DFT results

HfWO₅ in I4mm was studied in r²SCAN+rVV10, where its theoretical smallest direct gap equals 1.946 eV.